According to r²SCAN with HSE06 band edges, Au3In on AlSb(001) (remark: this method failed its lab check) has a Schottky barrier to the conduction band of 1.12 eV and a Schottky barrier to the valence band of 0.45 eV. According to r²SCAN+rVV10 with HSE06 band edges, B2 TiTc (100) on tetragonal PtS (101) (remark: this method failed a lab check: a barrier's change between two metals on one substrate) has a Schottky barrier to the conduction band of 1.00 eV and a Schottky barrier to the valence band of 0.57 eV. According to r²SCAN with hybrid band edges, amorphous MgO on Ge (remark: a learned potential made the glass; this method failed its lab check) has a conduction band offset (insulator relative to the semiconductor) of 2.415 eV and a valence band offset (barrier for holes) of 2.627 eV. Experimentally, the interface of Ge with MgO has a conduction band offset of 3.48 eV (MgO's edge is the higher, from measured valence offset and band gaps 7.83 and 0.67 eV, XPS core-level) and a valence band offset of 3.68 eV (Ge's edge is the higher, MgO film on n-type Ge(001), XPS core-level). At the r²SCAN with HSE06 band edges level, a TiGe$_{2}$ contact on BAs (001) (remark: this method failed a lab check: a barrier's change between two contacts on one III–V crystal; this method failed a lab check: a barrier's change between two nitrides or other such compounds on Si or Ge) shows a Schottky barrier to the conduction band of 1.17 eV and a Schottky barrier to the valence band of 0.60 eV. According to r²SCAN with HSE06 band edges, a Mo$_{3}$Os contact on Si (110) (remark: this method failed its lab check) has a Schottky barrier to the conduction band of 0.70 eV and a Schottky barrier to the valence band of 0.42 eV. At the r²SCAN+rVV10 with HSE06 band edges level, Sb (0001) in contact with wolframite-type MgWO$_{4}$ ($\bar{1}$11) shows a Schottky barrier to the conduction band of 0.82 eV. According to r²SCAN+rVV10 with HSE06 band edges, Cu (111) in contact with zircon-type HfSiO$_{4}$ (101) has a Schottky barrier to the conduction band of 3.78 eV. At the r²SCAN+rVV10 with HSE06 band edges level, Pd(111) on YTaO4(−111) (M′-fergusonite structure) shows a Schottky barrier to the conduction band of 2.55 eV. At the r²SCAN with hybrid band edges level, amorphous Sc$_{0.8}$La$_{0.2}$O$_{1.5}$/GaN (remark: a learned potential made the glass; this method failed a lab check: barrier for electrons) shows a conduction band offset (insulator relative to the semiconductor) of 1.60 eV. According to r²SCAN+rVV10 with HSE06 band edges, hexagonal Cr$_{2}$AlC (10$\bar{1}$0) on rhombohedral SrCN$_{2}$ (11$\bar{2}$0) (remark: this method failed a lab check: a barrier's change between two metals on one substrate) has a Schottky barrier to the conduction band of 2.65 eV and a Schottky barrier to the valence band of 1.76 eV. At the r²SCAN with hybrid band edges level, amorphous Ga$_{2}$O$_{3}$/InAlAs$_{2}$ (remark: a learned potential made the glass; this method failed its lab check) shows a conduction band offset (insulator relative to the semiconductor) of -0.553 eV and a valence band offset (barrier for holes) of 3.878 eV. According to r²SCAN with hybrid band edges, amorphous HfO$_{2}$/1L MoTe$_{2}$ (remark: a learned potential made the glass; this method failed its lab check) has a conduction band offset (insulator relative to the semiconductor) of 1.716 eV and a valence band offset (barrier for holes) of 3.143 eV.